First-principles data

Task: estimate the PBEsol result for tetragonal Cu8Ga [I4/mmm, #139] (on the lattice of Pd8Ga).
Answer: lowest optical phonon at the zone centre (negative if imaginary) 79.44 cm⁻¹

Q: What does Stillinger-Weber (force field) give for rhombohedral Hg4ZnSeTe4 [R3m, #160]?
A: The lowest optical phonon at the zone centre (negative if imaginary) is 22.32 cm⁻¹.

Q: What does SOGGA give for tetragonal MgLa2Y [P4mm, #99]?
A: The elastic Debye temperature is 214.1 K.

Q: What does WC give for cubic LiZrRhPb [F-43m, #216] (remark: doubtful)?
A: The hole mass (harmonic mean over directions) is 0.925 m_e.

Task: estimate the DD-RSH-CAM result for monoclinic In2PbBr2I2 [C2/m, #12].
Answer: calculated smallest direct gap 2.178 eV

Q: What does rVV10 give for monoclinic NbOClBr2 [C2, #5]?
A: The lowest optical phonon at the zone centre (negative if imaginary) is 39.32 cm⁻¹.

Q: What does AK13 give for trigonal ScCu3Ga2O6 [P-3m1, #164]?
A: The mean electronic relative permittivity is 5.251 and the long-wavelength refractive index (mean over directions) is 2.292.

Task: estimate the rigid-ion Morse (force field) result for cubic Mg6ZrO8 [Fm-3m, #225].
Answer: shear modulus (Hill average) 72.73 GPa, Young's modulus (Hill average) 183.8 GPa, elastic constant C11 203.7 GPa, elastic constant C12 92.49 GPa, elastic constant C44 87.03 GPa and Poisson's ratio (Hill average) 0.264

Task: estimate the rVV10 result for trigonal Pt4S3Se5 [P3m1, #156] (+1% biaxial strain in the (0001) plane) (remark: without LO-TO splitting).
Answer: top optical phonon 287 cm-1

Q: What does PET-OMAD-S (machine-learned potential) give for cubic double perovskite Ba2ScTaO6?
A: The bulk modulus is 154 GPa.

Q: What does optB86b-vdW give for rhombohedral Al6BAs7 [R3m, #160] (remark: doubtful: it includes the strain energy of another functional's geometry)?
A: The energy of formation is -0.32 eV/atom.

Task: estimate the r2SCAN result for KAlSbH [R3m] (+1% biaxial strain in the (0001) plane) (remark: without LO-TO splitting).
Answer: top optical phonon 1608 cm-1

Task: estimate the LDA result for orthorhombic Rb2Au2SeS3 [Amm2, #38].
Answer: energy of formation -0.64 eV/atom

Q: What does r2SCAN give for orthorhombic CrAg5 [Cmmm, #65]?
A: The energy of formation is 0.11 eV/atom.

Task: estimate the PBEsol result for orthorhombic CuIr3 [Cmmm, #65] (+2.4% uniaxial strain along [100]).
Answer: lattice constant a 5.441 Å, lattice constant b 7.555 Å, lattice constant c 2.666 Å, density 19.40 g/cm³, mean distance to the nearest neighbour 2.666 Å and shortest distance from Cu to its first shell of neighbours 2.666 Å

Task: estimate the PET-MAD-S 1.6 (machine-learned potential) result for HfZrRu2Sb2 [P-4m2].
Answer: highest zone-centre vibration of the computed cell 181.8 cm⁻¹ and energy of mixing from HfRuSb and ZrRuSb in the F-43m structure 1.511 meV/atom

Task: estimate the PBEsol result for monoclinic AgAu5Zn4 [C2/m, #12].
Answer: density 14.36 g/cm³, mean distance to the nearest neighbour 2.684 Å, lattice constant a 4.620 Å, lattice constant b 14.89 Å, lattice constant c 4.604 Å and β of the conventional cell 98.77 °

Task: estimate the r2SCAN result for hexagonal Ti4CdC2P [P-6m2, #187].
Answer: density 5.398 g/cm³, mean distance to the nearest neighbour 2.295 Å, lattice constant a 3.139 Å, lattice constant c 12.94 Å and mean distance from the Cd site to its 12 nearest neighbours 3.097 Å

Q: What does LDA give for monoclinic Ba4P2ClBr [P2/m, #10] (remark: doubtful)?
A: The hole mass (harmonic mean over directions) is 1.375 m_e.

Task: estimate the HSE06 result for orthorhombic Ti4PtZn [Cmmm, #65] (remark: without LO-TO splitting).
Answer: top optical phonon 322 cm-1

Task: estimate the HSE06 result for rhombohedral cesium hexabromotungstate(V) [R-3m, #166] (+1.5% biaxial strain in the (0001) plane) (remark: without LO-TO splitting).
Answer: top optical phonon 231 cm-1

Task: estimate the PBEsol result for rhombohedral Sc3Sb2 [R-3m, #166].
Answer: lowest optical phonon at the zone centre (negative if imaginary) 50.76 cm⁻¹

Task: estimate the HSE06 result for tetragonal Hf2MoNi [P4/mmm, #123] (on the lattice of Hf2MoPd) (remark: doubtful: differences from other cells or methods may come from unequal k-meshes, smearings or other settings).
Answer: lowest optical phonon at the zone centre (negative if imaginary) 51.39 cm⁻¹

Task: estimate the PBEsol result for monoclinic SnSi3Ge6 [Cm, #8] (+3.38% shear strain between [010] and [100]).
Answer: lowest optical phonon at the zone centre (negative if imaginary) 62.10 cm⁻¹

Task: estimate the r2SCAN result for monoclinic CuAgPb2N2O2 [Pm, #6].
Answer: calculated band gap 0.00 eV

Task: estimate the PBEsol result for orthorhombic manganous oxide [Cmc2_1, #36] (remark: doubtful: the gap is so narrow that the bands may be crossed or inverted).
Answer: calculated band gap 0.05 eV
When MnO (Fm-3m) is measured, the band gap is 3.6 eV (298 K).

Q: What does HSE06 give for orthorhombic In2Ga3P2As3 [Imm2, #44] (+2% biaxial strain in the (001) plane)?
A: The longest distance from Ga to its first shell of neighbours is 2.493 Å and the strain normal to the (001) plane is -1.869 %.

Task: estimate the TM result for rhombohedral In2Ga3P2Bi3 [R3m, #160] (remark: doubtful: it includes the strain energy of another functional's geometry).
Answer: energy of formation 0.08 eV/atom

Q: What does LDA give for MoPt2-type CrNi2 [Immm, #71]?
A: The energy of formation is -0.06 eV/atom.

Q: What does PET-MAD-S 1.6 (machine-learned potential) give for bcc aluminium?
A: The energy relative to the fcc structure is 112.4 meV/atom.

Task: estimate the HSE06 result for tetragonal BaCuZnAs2 [I-4m2, #119] (remark: doubtful: it includes the strain energy of another functional's geometry).
Answer: energy of formation -0.66 eV/atom

Q: What does LAK give for trigonal ScAl5N6 [P3m1, #156] (-1.5% biaxial strain in the (0001) plane)?
A: The calculated smallest direct gap is 3.509 eV.